DFT results

formula & space group & case & theory & remark & isotropic hyperfine interaction with the ²⁹Si nucleus [MHz] & anisotropic part b of the silicon-29 hyperfine interaction (where A∥ = a + 2b) [MHz] \\
\hline
quartz (silicon dioxide) & P3_221, trigonal & P_Si-O_i, charge 0, spin 1/2, about C2 symmetry, nucleus: Si with 4 O at 1.61 to 1.62 Å, 3.2 Å from the atom with the most spin, mean of 2 alike & hybrid DFT (HSE06) & the isotropic part lacks core polarization & 4.78 & -0.45 \\
diamond cubic Si & Fd-3m & Au on Si's site next to C on Si's site, charge -1, spin 1, about C3v symmetry, nucleus: Si with 3 Si at 2.35 Å and 1 Au at 2.47 Å, 2.47 Å from the atom with the most spin, mean of 3 alike & r2SCAN on HSE06 geometries & the isotropic part lacks core polarization & -94.4 & -13.9 \\